r²SCAN predicts that monoclinic Rh₂Mg₃Y₄ (space group P2/m) has a R(450 nm) of 51 %, a R(550 nm) of 57 %, a R(633 nm) of 58 % and a R(650 nm) of 58 %.

r²SCAN predicts that orthorhombic Zn₂Au₃Cu₃ (space group Immm) has a R(450 nm) of 52 %, a R(550 nm) of 71 %, a R(633 nm) of 87 % and a R(650 nm) of 88 %.

r²SCAN gives orthorhombic RuMg₃ (space group Pmmn) a R(450 nm) of 48 %, a R(550 nm) of 56 %, a R(633 nm) of 57 % and a R(650 nm) of 57 %.

r²SCAN gives Ti2TaRh5 (space group Pbam) a R(450 nm) of 57 %, a R(550 nm) of 55 %, a R(633 nm) of 56 % and a R(650 nm) of 56 %.